At the GGA-PBEsol level, monoclinic ZnPdNa2O4 (space group P2/m, #10) shows a lattice parameter a of 5.405 angstrom, a lattice constant b of 3.062 angstrom, a c of 5.559 angstrom, a D_calc of 5.389 g/cc, a mean NN distance of 2.119 angstrom and a β angle of the conventional unit cell of 109.3 deg.

At the r²SCAN level, the (100) surface of V4N3 (space group I4/mmm) (10.1 Å film) shows a WF of 3.42 eV.

At the GGA-PBEsol level, CsKSiF6 (space group F-43m) shows an E_f of -3.19 eV per atom.

According to r²SCAN, a (10-10)-oriented hexagonal Ti6GeSi2 surface (space group P-62m, #189) (5.9 Å thick) has a density of electronic states g(E) within roughly 0.2 eV on either side of the Fermi level of 1.452 states/eV per atom.

According to vdW-DF-C09, Bi-site As in rhombohedral BiInNa2I6 (space group R3, #146) (1/4 substitution) (remark: doubtful: it includes the strain energy of another functional's geometry) has an energy of substitution of 1.05 eV.

At the vdW-DF3-opt1 level, Cs2AgPbCl6 (space group Fm-3m) shows a density of electronic states g(E) within roughly 0.4 eV on either side of the Fermi level of 0.153 states/eV per atom.

According to r²SCAN, orthorhombic Ni5PdFe4 (space group Pmmm, #47) has a lattice parameter a of 2.565 angstrom, a lattice constant b of 3.506 angstrom and a c of 12.83 angstrom.

According to HSE, a (11-20)-oriented rhombohedral Sc2GeTe surface (space group R3m, #160) (4.0 Å thick) has an ionization potential of 4.21 eV.